DFT results

Ba2SnTe3 [P-3m1]
functional: r2SCAN+rVV10
second-order elastic constant C11: 59.7 GPa
second-order elastic constant C12: 17.4 GPa
second-order elastic constant C13: 29.1 GPa
second-order elastic constant C33: 53.9 GPa
second-order elastic constant C44: 31.8 GPa
second-order elastic constant C14: 14.5 GPa

orthorhombic MnAsSe [Pmn2₁]
functional: r2SCAN
second-order elastic constant C44: 44.4 GPa
second-order elastic constant C55: 26.6 GPa
second-order elastic constant C66: 30.8 GPa

monoclinic TiVMo₄ [C2/m]
functional: r2SCAN
second-order elastic constant C11: 362 GPa
second-order elastic constant C12: 136 GPa
second-order elastic constant C13: 156 GPa
second-order elastic constant C22: 412 GPa
second-order elastic constant C23: 134 GPa
second-order elastic constant C33: 389 GPa

monoclinic Y₂Ru₂Ge₂C [C2/m]
functional: r2SCAN
second-order elastic constant C46: 0.9 GPa

monoclinic Cu₃Au₂Zn₂ [C2/m]
functional: r2SCAN
second-order elastic constant C46: -0.1 GPa

orthorhombic Nb₂Cr₄Si₅ [Ibam]
functional: r2SCAN
second-order elastic constant C44: 118 GPa
second-order elastic constant C55: 114 GPa
second-order elastic constant C66: 139 GPa

monoclinic Ca₂NbN₃ [C2/c]
functional: r2SCAN
second-order elastic constant C11: 326 GPa
second-order elastic constant C12: 73.1 GPa
second-order elastic constant C13: 83.2 GPa
second-order elastic constant C22: 116 GPa
second-order elastic constant C23: 73.8 GPa
second-order elastic constant C33: 343 GPa

LaMg3Ir2 [C2/m]
functional: r2SCAN
second-order elastic constant C44: 40.3 GPa
second-order elastic constant C55: 21.3 GPa
second-order elastic constant C66: 21.1 GPa
second-order elastic constant C15: 9.5 GPa
second-order elastic constant C25: -0.1 GPa
second-order elastic constant C35: 3.2 GPa

SrAu2SnS4 [I222]
functional: r2SCAN+rVV10
second-order elastic constant C11: 76.1 GPa
second-order elastic constant C12: 17.7 GPa
second-order elastic constant C13: 32.5 GPa
second-order elastic constant C22: 56.4 GPa
second-order elastic constant C23: 21.8 GPa
second-order elastic constant C33: 36.0 GPa

hexagonal NaBa₃Ir₂O₉ [P6₃/mmc]
functional: r2SCAN
second-order elastic constant C11: 155 GPa
second-order elastic constant C12: 57.7 GPa
second-order elastic constant C13: 59.0 GPa
second-order elastic constant C33: 160 GPa
second-order elastic constant C44: 19.3 GPa

cubic Gd₂Ru₂O₇ [Fd3̄m]
functional: r2SCAN
second-order elastic constant C11: 327 GPa
second-order elastic constant C12: 145 GPa
second-order elastic constant C44: 92.8 GPa

LiBNH5 [Pbca]
functional: r2SCAN+rVV10
second-order elastic constant C44: 10.3 GPa
second-order elastic constant C55: 12.4 GPa
second-order elastic constant C66: 5.4 GPa